{"compound": "CeZn2Al2", "space_group": "I4/mmm", "method": "DFT (r2SCAN)", "electric field gradient (EFG) Vzz at aluminum nuclei [×10²¹ V/m²]": -1.87, "aluminum electric field gradient (EFG) asymmetry parameter": 0.01, "abs(CQ) for Al [MHz]": 6.61, "highest-frequency Al NQR line [MHz]": 1.98}
{"compound": "TiPt5Al", "space_group": "P4/mmm", "method": "DFT (r2SCAN)", "unscreened plasma energy of the conduction electrons [eV]": 4.16, "minimum unscreened plasma energy over polarizations [eV]": 2.97, "lowest plasmon energy ħω_pl [eV]": 22.38, "percentage of solar radiation absorbed by an opaque slab [%]": 40, "daylight transmission at 10 nm thickness [%]": 9, "width of the hyperbolic region [eV]": 0.06}
{"compound": "HfSnGe2O7", "space_group": "C2", "system": "119Sn Mössbauer parameters", "method": "DFT (r2SCAN)", "Sn isomer shift relative to CaSnO3 or SnO2 [mm/s]": 4.13, "tin quadrupole splitting Δ [mm/s]": -1.38, "electric field gradient (EFG) Vzz at tin nuclei [×10²¹ V/m²]": 15.6, "tin electric field gradient (EFG) asymmetry parameter": 0.64}
{"compound": "Sr2Pt5Cu5", "space_group": "Pmmm", "method": "DFT (r2SCAN)", "σ_abs/V for a small spherical nanoparticle in water at λ = 400–700 nm [μm²/μm³]": 16, "σ_abs/V for a small spherical nanoparticle in water at λ = 700–1350 nm [μm²/μm³]": 3.7}
{"compound": "Cs4KMn3Br12", "space_group": "Im-3m", "method": "r²SCAN+U+rVV10", "electric field gradient (EFG) Vzz at cesium nuclei [×10²¹ V/m²]": 1.45, "cesium electric field gradient (EFG) asymmetry parameter": 0.00, "abs(CQ) for Cs [MHz]": 0.120, "highest-frequency Cs NQR line [MHz]": 0.026, "electric field gradient (EFG) Vzz at potassium nuclei [×10²¹ V/m²]": 0.00, "electric field gradient (EFG) Vzz at manganese nuclei [×10²¹ V/m²]": -4.84}
{"compound": "K2BiInS4", "space_group": "P2/m", "method": "r²SCAN shifted to the HSE06 gap + SOC", "theoretical optical absorption onset relative to Eg [eV]": 0.38, "optical absorption edge at 10 μm⁻¹ (direct transitions only) [eV]": 2.75, "direct contribution to the absorption coefficient at 589 nm [per μm]": 0.00, "photovoltaic efficiency limit of a 0.5 μm film from direct optical transitions [%]": 10.4}
{"compound": "Ni2IrSn4", "space_group": "R-3m", "method": "DFT (r2SCAN)", "shortest Ni–Sn distance [Å]": 2.57, "shortest Ni–Ir distance [Å]": 2.64, "shortest Ir–Sn distance [Å]": 2.70}
{"compound": "Ru2PtGa3", "space_group": "Cmmm", "method": "DFT (r2SCAN)", "theoretical Eg^SOC [eV]": 0.00}